[rev-vdW-DF2] adsorbate-free Si(001)-(2x1), band of the bend of CH bonded to three Si (mixed with the scissor of AsH2 bonded to Si; 3 modes per cell) at the reacting site after the step AsH3(g) → AsH2* + H* (at the two atoms of one dimer (bare Si and bare C)), cell area 2.4 nm² (remark: not checked against measurements; the product may have lower forms): infrared intensity per cell for polarization perpendicular to the surface = 2.0 km/mol
[HSE] Si• dangling bond, back-bonded to O, O and Ge, near the SiO2/Ge(001) interface, d_int = 1.1 Å (in a-SiO2, from interface #2) (remark: one site in one model; a nearby site is lower; a lower state of another sort isn't counted; this method missed its lab check): effective correlation energy U_eff at charge state 0 = -0.29 eV
[HSE06-D3//r2SCAN+rVV10] InMe3 adsorbed on fluorinated wurtzite ZnO(0001), with 5.6 bridging F per nm², coverage 0.92 per nm², reacted: split into InC2H6 (on F) and CH3 (on Zn), 1 In-C bond opened (remark: not checked against measurements; the slab has an unscreened polarization field; other products may be lower): reactive adsorption energy from the gas (negative if exothermic) = -2.05 eV
[r2SCAN+rVV10//rev-vdW-DF2] I adatom on Ru(0001) precovered with 1.3 hexafluoroacetylacetonate per nm², 1.59 nm² cell, hfac: hexafluoroacetylacetonate (remark: the same calculation in rev-vdW-DF2 missed its lab check on clean surfaces; the clean surface's cell may differ in width): adsorption energy penalty vs. the clean surface (positive = weaker binding) = -0.02 eV
[r2SCAN+rVV10] a 4-atom Sb cluster on bare β-Si3N4(0001), unreacted with the surface (remark: this method missed its lab check; the surface is metastable, as it has a lower form; the flat form isn't level): relative energy of the upright or heaped isomer with respect to the flat-lying isomer = -1.82 eV
[HSE06//r2SCAN+rVV10] initially bare 4H-SiC(11-20), after adsorbing 29.8 F per nm², reaction HF(g) → F(surface) + 1/2 H2(g), 1.07 nm² cell (remark: r2SCAN+rVV10 missed its lab check on metals; a rebuilt layer, which a real surface needn't reach): ΔEr averaged over coverage from 0 to this value = -0.94 eV
[r²SCAN] amorphous indium zinc oxide with an atomic In:Zn ratio of 2:1, In atom (bonded to 6 O; 3.79 Å from the defect) at an O vacancy holding one H (charge +1; as H on metal; the missing O was bonded to 4 In; nearest metals In at 1.9 Å, In at 2.1 Å, In at 2.4 Å, In at 2.6 Å and In at 3.3 Å) (remark: such values missed their lab check, which had only other elements; a learned potential made the glass): ¹¹⁵In quadrupolar coupling constant C_Q = 205 MHz, EFG tensor asymmetry = 0.88
[r2SCAN+rVV10] hydroxylated α-cristobalite SiO2(101) with 4.9 single silanols per nm², reaction O-Ta(NMe2)4* + OH → O-Ta(NMe2)3(OH)* + NMe2 (ligand's substitution by a radical; following O-H* + Ta(NMe2)5 → O-Ta(NMe2)4* + HNMe2; the grafted Ta is bonded to one O of the surface), 1.63 nm² surface cell: ZPE(separated products) − ZPE(separated reactants) = 0.02 eV
[HSE06 + one-dimensional multiphonon theory] monoclinic HfO2 in P21/c, La on Hf's site next to interstitial Cu, net spin 0 μB at charge 0 and 1 μB at charge -1, in a metastable form at charge 0 (remark: one charge is never the lowest (negative U); from an extrapolated curve; such values missed their lab check badly, and real capture can be far faster): direct NMP electron capture cross section, 300 K, charge state 0 = 8.4e-15 cm², direct NMP electron capture cross section, 150 K, charge state 0 = 6.7e-15 cm², direct multiphonon rate coefficient for electron capture at T = 300 K into the defect with initial charge q = 0 = 7.9e-08 cm³/s, Ea of the electron capture cross section around 300 K, defect initially in charge state 0 = 0.01 eV
[GGA-PBEsol] AlN(10-10) fully covered with Al–OH and N–H groups (one adsorbate per top-layer Al or N), band of the Hf-Cl stretch of Cl bonded to Hf (2 modes per cell) at the reacting site after the step O-H* + HfCl4 → O-HfCl3* + HCl, cell area 0.9 nm² (remark: the product may have lower forms): avg. bond length (stretching bonds) = 2.368 angstrom
[DD-r2SCAN] rhombohedral perovskite LaAlO3, Co dopant on an Al site (Co(Al)), energetically preferred configuration in each charge state (remark: rough, as the host's stress is far from linear; the supercell may bias an open shell's anisotropy; a doubtful electronic state; not checked against measurements): strain derivative of the defect formation energy, dE_f/dε, for biaxial tension in the (001) plane, q = +1, EF at the VBM = 9 meV/%, dE_f/dε (uniaxial stress ∥ [100], tensile ε > 0, q = +1, EF = E_VBM) = 2 meV/%
[r²SCAN] PtAl2 in Fm-3m, Sc on Al's site, rich limits set by the pure elements or spontaneous vacancies, ignoring other compounds (remark: not checked against measurements): Sc impurity formation energy in the Pt-rich limit, referenced to bulk Sc = -1.53 eV, Sc impurity formation energy in the Al-rich limit, referenced to bulk Sc = -0.08 eV
[r2SCAN+rVV10] Pd(111) surface carrying 15.3 adsorbed chlorine atoms per nm², with no termination before adsorption, reaction 1/2 Cl2(g) → Cl(surface), 0.79 nm² surface cell (remark: this method missed its lab check; a rebuilt layer, which a real surface needn't reach; its electronic state is in doubt; r2SCAN+rVV10's magnetism here may be an artefact): ΔEr averaged over coverage from 0 to this value = -1.28 eV, coverage-averaged reaction energy, 11.5 nm⁻² → this coverage = -0.74 eV
[ωB97M-V/C-PCM//B3LYP-D4] the aqueous cleavage of the Al-O bond of Al(OH)2(H2O)-OSi(OH)3 (a cluster model of a silicate of Al) by water (helped by NH3), 3 further explicit waters, etchant at 1 mol/L, hydrolysis (remark: this method missed its lab check; the metal has fewer neighbors than in many solids, so may react far more easily than its film; the metal may hold too few waters; ωB97M-V's barriers on metals are below measured ones; forms with a further bridge, which can be much lower, were left out): Gibbs free energy of activation ΔG‡ at 25 °C for the greatest climb from the reactants or any previously reached minimum = 70.4 kJ/mol, log10 k (Eyring, per bond, k in s⁻¹, 25 °C, 1 M etchant) = 0.5
[RPBE//r2SCAN+rVV10] Cu(100) surface carrying 1.0 adsorbed sulfur atoms per nm², with no termination before adsorption, reaction H2S(g) → S(surface) + H2(g), 1.01 nm² surface cell (remark: r2SCAN+rVV10 missed its lab check): ΔEr averaged over coverage from 0 to this value = -1.21 eV
[r2SCAN+rVV10//rev-vdW-DF2] the reaction MoCp(CO)2(NO)* → MoCp(CO)2* + NO* on Mo(321) precovered with 10.8 O per nm², 1.67 nm² cell (remark: the same calculation in rev-vdW-DF2 missed its lab check on clean surfaces' barriers; the clean surface's value is doubtful): change in transition-state energy from the clean surface, with both energies relative to the gas = 3.50 eV
[rev-vdW-DF2//r2SCAN+rVV10] GaN(10-10) + 8.1 F/nm² (adsorbed on the bare surface), 0.99 nm² surface cell (remark: a rebuilt layer, which a real surface needn't reach): vacuum-level shift ΔE_vac from the unmodified surface, with the slab-interior potential as reference = 1.67 eV
[HSE] cubic BN, Mg-Mg pair (Mg(B)–Mg(B)), charge 0, spin 1, about C2v symmetry, nucleus: N with 2 B at 1.46 to 1.47 Å and 2 Mg at 1.86 Å, with the most spin (remark: probably depends on the cell's size): isotropic part of the nitrogen-14 hyperfine tensor = 9.06 MHz, nitrogen-14 anisotropic hyperfine parameter (A∥ − a)/2 = 14.2 MHz, N↑ − N↓ in the atom's Voronoi cell = 0.541 electrons, s-orbital spin population in the atom's PAW sphere = 0.014 electrons, p-projected spin magnetization within the atom's PAW sphere = 0.401 electrons
[ωB97M-V/SMD//B3LYP-D4] fourth transition state in the aqueous cleavage of the Si-O bond of SiF3-OZr(OH)3 (a cluster model of a silicate of Zr) by OH⁻, 3 further explicit waters, etchant at 1 mol/L, associative path; at this point: Si-O breaks: Wiberg bond order between the central Si and the leaving O = 0.06, intrinsic atomic orbital (IAO) charge on the Si center = 1.99 e, partial charge on the leaving oxygen from intrinsic atomic orbital analysis = -0.90 e
[RPBE ΔSCF on r2SCAN+rVV10 geometries] adsorbate-free Co(0001), surface Co atom (bonded to 9 Co, and to Co of the adsorbate; 0.1 Å below the adsorbate-free surface's top heavy atom; one of 2 alike) beside intact adsorbed CoCp2, θ = 1.19 nm⁻² (remark: its lab check passed, but had no case like this; partly dissociated, with a bond stretched by over 18%; at best metastable, as a reacted form is lower; about the mean of a spin-split line): Co 2p3/2 binding energy shift relative to the substrate peak = 0.03 eV
[HSE06 on r2SCAN+rVV10 geometries] antipolar Pbca-HfO2 with 12.5% of the host cations replaced by yttrium and 3.12% of the oxygen sites left vacant to compensate, εxx = εyy = 0% referred to the polar phase's (001) plane, this phase's own lowest-energy orientation, one SQS realization, Hf28Y4O62 (remark: not checked against measurements): energy above the polar Pca2_1 film = -1.7 meV per formula unit
[HSE] interstitial H in amorphous In-Ti oxide (In:Ti = 5:1), mean over sites (remark: a learned potential made the glass; not checked against measurements): lowest single-hop barrier for proton transfer to another O, charge +1 = 0.77 eV
[harmonic transition-state theory on RPBE//rev-vdW-DF2] surface reaction CH3CH2OH* → CH2CH2OH* + H* over Rh(111) in the presence of 1.9 adsorbed acac groups per nm², 1.57 nm² cell, acac: acetylacetonate (remark: any barrier to entering the layer is left out): log10(reaction probability per collision from the gas) at 300 °C, site blocking by the layer ignored = -16.0
[harmonic transition-state theory on optB88-vdW//rev-vdW-DF2] AlClI2* → AlI2* + Cl* on Al/Cu-terminated θ-CuAl2(101) (remark: the same calculation in rev-vdW-DF2 missed its lab check on barriers): log10(k1/s⁻¹), forward step, T = 200 °C = 11.0, log10(k1/s⁻¹), forward step, T = 300 °C = 11.2, log10(k1/s⁻¹), forward step, T = 400 °C = 11.4, log10 of the backward rate constant in site⁻¹ s⁻¹ at 300 °C and unit coverages = 12.3, log10 of the fraction of gas-phase collisions with the surface that lead to reaction at 300 °C = 0.0